HSE run on Ba4Y2Cu5O14 in Cm finished: highest Cu on-site moment magnitude within atom-centered spheres = 0.61 Bohr magnetons